| Crystal | Space group | Theory | Result |
|---|---|---|---|
| NpNa2Cl5 | Cmcm, No. 63 | r²SCAN+rVV10 | hole effective mass along the c axis 14 m_0 |
| Sm2O2Te | I4/mmm | r²SCAN | effective hole mass parallel to the ab plane 0.35 m_0; hole effective mass along the c axis 3.4 m_0 |
| U3PdNa4N8 | C2/m, No. 12 | r²SCAN | hole effective mass along the a axis 1.7 m_0; hole effective mass along [010] 2.7 m_0; effective mass of holes along c* 18 m_0 |
| CrNaRb2I6 | C2/m, No. 12 | r²SCAN+U+rVV10 | hole mass 12° off the a-axis 0.94 m_0; hole effective mass along [010] 1.0 m_0; effective hole mass along a direction tilted 12° from the normal to the a–b plane 6.3 m_0 |
| Cu3Lu2CsSe5 | Cmcm, No. 63 | r²SCAN | hole effective mass along the a axis 0.59 m_0; hole effective mass along the c axis 1.1 m_0; hole effective mass along [010] 2.1 m_0 |
| Cs2RbYF6 | P-1 | r²SCAN | effective hole mass along a direction tilted 17° from the normal to the a–b plane 10 m_0; hole mass 17° off the a-axis 12 m_0; effective hole mass along a direction 27 degrees from the crystallographic b axis 28 m_0 |
| MgN2Cl2 | C2/m | r²SCAN+rVV10 | hole effective mass along [010] 3.1 m_0; hole effective mass along the a axis 3.3 m_0 |
| MgCa3Li2Si2N6 | C2/m, No. 12 | r²SCAN | hole effective mass along [010] 0.94 m_0; hole eff. mass (29° from [101]) 1.8 m_0; hole eff. mass (8° from [10−1]) 9.2 m_0 |
| Mg3HgBr8 | R-3m | r²SCAN+rVV10 | effective hole mass parallel to the ab plane 1.4 m_0; hole effective mass along the c axis 2.2 m_0 |
| H2Te2S4 | P1, No. 1 | r²SCAN+rVV10 | hole eff. mass (11° from [1−11]) 0.57 m_0; hole eff. mass (27° from [10−1]) 3.0 m_0; hole eff. mass (22° from [110]) 5.2 m_0 |
| WHfMn2O8 | Cmmm, No. 65 | r²SCAN+U | hole effective mass along [010] 0.64 m_0; hole effective mass along the a axis 4.5 m_0; hole effective mass along the c axis 4.7 m_0 |
| Rb2VO(P2O7) | Pnma | r²SCAN+U | hole effective mass along the c axis 7.2 m_0; hole effective mass along [010] 14 m_0 |
| La2GeRuO8 | C2, No. 5 | r²SCAN | effective hole mass along a direction tilted 3° from the normal to the a–b plane 3.3 m_0; hole effective mass along [010] 12 m_0; hole mass 3° off the a-axis 21 m_0 |
| C11H13ClN2O5S | P-1, No. 2 | r²SCAN+rVV10 | effective hole mass along a direction 11 degrees from the crystallographic b axis 5.3 m_0; effective hole mass along a direction tilted 12° from the normal to the b–c plane 18 m_0; effective mass of holes at 15° to the c-axis 29 m_0 |
| Yb2BaSi3O10 | P21/m, No. 11 | r²SCAN | effective mass of holes at 6° to the c-axis 10 m_0; effective hole mass along a direction tilted 6° from the normal to the b–c plane 39 m_0 |
| BaAg2O4 | I41/a | r²SCAN | effective hole mass parallel to the ab plane 6.3 m_0; hole effective mass along the c axis 4.9 m_0 |
| C15H9ClN4O | P-1, No. 2 | r²SCAN+rVV10 | hole eff. mass (13° from [01−1]) 1.1 m_0; hole eff. mass (19° from [011]) 8.1 m_0 |
| MoBaKF6 | P-31c, No. 163 | r²SCAN+U | effective hole mass parallel to the ab plane 42 m_0 |
| In3NaS5 | Pbam, No. 55 | r²SCAN | hole effective mass along the c axis 2.1 m_0; hole effective mass along the a axis 2.4 m_0; hole effective mass along [010] 3.0 m_0 |
| In4MnZnSe8 | P-4, No. 81 | r²SCAN+rVV10 | effective hole mass parallel to the ab plane 1.5 m_0; hole effective mass along the c axis 1.6 m_0 |
| Ta9Pb12O20F29 | I4/m, No. 87 | r²SCAN | hole effective mass along the c axis 1.9 m_0 |
| ZnSrSbF | P4/nmm, No. 129 | r²SCAN | effective hole mass parallel to the ab plane 0.26 m_0 |
| CsF5 | P63/mmc | r²SCAN | hole effective mass along the c axis 3.4 m_0 |
| Yb2SrO4 | Pnma, No. 62 | r²SCAN | hole effective mass along [010] 1.7 m_0; hole effective mass along the c axis 4.7 m_0; hole effective mass along the a axis 9.4 m_0 |